Relaxed structures from a DFT study of the etch step (*F)(*O)3ZnF → the surface without it + ZnF2(g) (ZnF2 leaving; once the site has reacted with 2 HF) on bare wurtzite ZnO(10-10)

They can include metastable forms, forms that only their symmetry keeps from distorting, and reference structures, such as a clean host or a free molecule. Many lattices were held, and may come from another functional. Learned potentials proposed many of the starting structures, and made any amorphous part.

A slab (2 F, 2 H, 64 O and 64 Zn atoms), relaxed in r2SCAN+rVV10 with the first 64 atoms held:
132
Lattice="12.9027 0 0 0 10.3924 0 0 0 25" pbc="T T F"
O 1.611 1.972 6
O 4.837 1.972 6
O 8.062 1.972 6
O 11.288 1.972 6
O 1.611 7.168 6
O 4.837 7.168 6
O 8.062 7.168 6
O 11.288 7.168 6
Zn 1.607 0.163 6.344
Zn 4.833 0.163 6.344
Zn 8.059 0.163 6.344
Zn 11.284 0.163 6.344
Zn 1.607 5.359 6.344
Zn 4.833 5.359 6.344
Zn 8.059 5.359 6.344
Zn 11.284 5.359 6.344
Zn 3.224 2.578 6.815
Zn 6.45 2.578 6.815
Zn 9.675 2.578 6.815
Zn 12.901 2.578 6.815
Zn 3.224 7.774 6.815
Zn 6.45 7.774 6.815
Zn 9.675 7.774 6.815
Zn 12.901 7.774 6.815
O 3.22 4.541 6.964
O 6.446 4.541 6.964
O 9.671 4.541 6.964
O 12.897 4.541 6.964
O 3.22 9.737 6.964
O 6.446 9.737 6.964
O 9.671 9.737 6.964
O 12.897 9.737 6.964
O 0.003 1.941 8.765
O 3.228 1.941 8.765
O 6.454 1.941 8.765
O 9.68 1.941 8.765
O 0.003 7.137 8.765
O 3.228 7.137 8.765
O 6.454 7.137 8.765
O 9.68 7.137 8.765
Zn -0.001 5.179 8.878
Zn 3.225 5.179 8.878
Zn 6.45 5.179 8.878
Zn 9.676 5.179 8.878
Zn -0.001 10.376 8.878
Zn 3.225 10.376 8.878
Zn 6.45 10.376 8.878
Zn 9.676 10.376 8.878
Zn 1.616 2.556 9.675
Zn 4.841 2.556 9.675
Zn 8.067 2.556 9.675
Zn 11.293 2.556 9.675
Zn 1.616 7.752 9.675
Zn 4.841 7.752 9.675
Zn 8.067 7.752 9.675
Zn 11.293 7.752 9.675
O 1.612 4.53 9.758
O 4.838 4.53 9.758
O 8.064 4.53 9.758
O 11.289 4.53 9.758
O 1.612 9.726 9.758
O 4.838 9.726 9.758
O 8.064 9.726 9.758
O 11.289 9.726 9.758
O 1.628 1.942 11.541
O 1.609 7.102 11.539
O 8.032 7.121 11.541
O 4.826 1.939 11.557
O 8.061 1.929 11.577
O 11.322 1.959 11.57
Zn 1.64 5.131 11.644
Zn 8.04 5.144 11.635
Zn 11.308 5.162 11.63
O 4.826 7.103 11.551
O 11.289 7.136 11.556
Zn 1.662 10.374 11.619
Zn 4.86 10.361 11.646
Zn 11.321 10.386 11.624
Zn 4.807 5.125 11.675
Zn 8.064 10.347 11.658
Zn 9.649 7.822 12.344
Zn 9.691 2.535 12.446
Zn 0.034 7.796 12.436
Zn 0.076 2.533 12.538
Zn 6.421 2.566 12.474
O 9.689 4.507 12.538
Zn 3.203 7.724 12.49
Zn 6.416 7.744 12.462
O 3.241 9.693 12.524
O 0.032 9.76 12.538
Zn 3.194 2.557 12.559
O 3.202 4.536 12.64
O 6.454 4.533 12.585
O 12.895 4.521 12.585
O 6.469 9.716 12.594
O 9.724 9.775 12.606
O 9.489 7.123 14.21
O 3.231 1.847 14.338
O 12.835 7.213 14.288
Zn 0.082 0.01 14.398
O 6.441 1.936 14.384
O 12.891 1.91 14.375
O 9.692 1.958 14.421
Zn 0.194 5.188 14.389
Zn 9.503 5.187 14.369
O 6.441 7.104 14.38
O 3.27 7.155 14.354
Zn 3.334 10.355 14.408
Zn 6.416 5.136 14.548
Zn 6.469 10.378 14.55
Zn 9.741 10.371 14.542
Zn 3.191 5.126 14.634
Zn 11.129 7.723 14.856
Zn 4.727 2.695 15.011
Zn 8.029 2.731 15.017
Zn 11.357 2.703 14.959
Zn 4.827 7.944 15.012
Zn 7.98 8.003 15.008
O 11.269 4.625 15.281
O 1.666 9.52 15.27
O 4.832 4.505 15.375
O 8.062 4.542 15.392
Zn 1.598 7.375 15.426
O 4.872 9.749 15.4
O 11.413 9.672 15.437
O 8.13 9.799 15.379
O 1.575 5.401 15.616
H 11.291 4.979 16.185
H 1.767 9.779 16.197
F 11.039 7.212 16.841
Zn 12.194 8.755 16.889
F 0.941 8.191 17.418

A slab (2 H, 64 O and 63 Zn atoms), relaxed in r2SCAN+rVV10 with the first 64 atoms held:
129
Lattice="12.9027 0 0 0 10.3924 0 0 0 25" pbc="T T F"
O 1.611 1.972 6
O 4.837 1.972 6
O 8.062 1.972 6
O 11.288 1.972 6
O 1.611 7.168 6
O 4.837 7.168 6
O 8.062 7.168 6
O 11.288 7.168 6
Zn 1.607 0.163 6.344
Zn 4.833 0.163 6.344
Zn 8.059 0.163 6.344
Zn 11.284 0.163 6.344
Zn 1.607 5.359 6.344
Zn 4.833 5.359 6.344
Zn 8.059 5.359 6.344
Zn 11.284 5.359 6.344
Zn 3.224 2.578 6.815
Zn 6.45 2.578 6.815
Zn 9.675 2.578 6.815
Zn 12.901 2.578 6.815
Zn 3.224 7.774 6.815
Zn 6.45 7.774 6.815
Zn 9.675 7.774 6.815
Zn 12.901 7.774 6.815
O 3.22 4.541 6.964
O 6.446 4.541 6.964
O 9.671 4.541 6.964
O 12.897 4.541 6.964
O 3.22 9.737 6.964
O 6.446 9.737 6.964
O 9.671 9.737 6.964
O 12.897 9.737 6.964
O 0.003 1.941 8.765
O 3.228 1.941 8.765
O 6.454 1.941 8.765
O 9.68 1.941 8.765
O 0.003 7.137 8.765
O 3.228 7.137 8.765
O 6.454 7.137 8.765
O 9.68 7.137 8.765
Zn -0.001 5.179 8.878
Zn 3.225 5.179 8.878
Zn 6.45 5.179 8.878
Zn 9.676 5.179 8.878
Zn -0.001 10.376 8.878
Zn 3.225 10.376 8.878
Zn 6.45 10.376 8.878
Zn 9.676 10.376 8.878
Zn 1.616 2.556 9.675
Zn 4.841 2.556 9.675
Zn 8.067 2.556 9.675
Zn 11.293 2.556 9.675
Zn 1.616 7.752 9.675
Zn 4.841 7.752 9.675
Zn 8.067 7.752 9.675
Zn 11.293 7.752 9.675
O 1.612 4.53 9.758
O 4.838 4.53 9.758
O 8.064 4.53 9.758
O 11.289 4.53 9.758
O 1.612 9.726 9.758
O 4.838 9.726 9.758
O 8.064 9.726 9.758
O 11.289 9.726 9.758
O 1.63 1.936 11.533
O 1.614 7.099 11.542
O 4.86 7.091 11.535
O 11.288 7.13 11.545
O 4.817 1.946 11.561
O 8.049 1.935 11.571
O 11.309 1.957 11.577
Zn 1.64 5.126 11.647
Zn 8.045 5.154 11.638
Zn 11.315 5.161 11.631
O 8.074 7.131 11.569
Zn 1.643 10.37 11.62
Zn 4.836 10.371 11.643
Zn 11.308 10.375 11.637
Zn 4.813 5.113 11.676
Zn 8.044 10.346 11.65
Zn 9.671 2.574 12.426
Zn 3.238 7.736 12.426
Zn 0.022 7.784 12.421
Zn 6.439 7.762 12.445
Zn 9.69 7.793 12.431
Zn 0.074 2.534 12.521
Zn 6.417 2.563 12.476
O 0.031 9.747 12.548
O 3.223 9.698 12.539
Zn 3.183 2.542 12.568
O -0.001 4.518 12.582
O 3.206 4.523 12.637
O 6.461 4.532 12.587
O 9.695 4.546 12.561
O 6.438 9.729 12.588
O 9.687 9.757 12.564
O 3.342 7.142 14.277
O 12.763 7.149 14.266
Zn 0.06 0.033 14.425
O 3.218 1.827 14.35
O 0.088 1.951 14.371
O 6.427 1.951 14.394
O 9.62 2.003 14.376
Zn 0.148 5.131 14.419
Zn 9.594 5.218 14.411
O 6.492 7.114 14.36
O 9.692 7.163 14.373
Zn 3.294 10.334 14.433
Zn 9.656 0.019 14.498
Zn 6.427 5.152 14.541
Zn 6.422 10.387 14.548
Zn 3.21 5.124 14.613
Zn 11.344 2.512 14.905
Zn 11.285 8.099 14.915
Zn 4.708 2.695 15.01
Zn 7.992 2.801 15.015
Zn 4.879 7.95 14.982
Zn 8.064 7.985 14.972
Zn 1.609 7.378 15.165
O 11.3 4.474 15.31
O 1.617 9.421 15.339
O 8.068 9.789 15.344
O 11.328 9.896 15.326
O 4.846 4.505 15.371
O 8.093 4.609 15.393
O 4.833 9.741 15.417
O 1.587 5.458 15.58
H 11.339 4.687 16.251
H 1.646 9.73 16.254
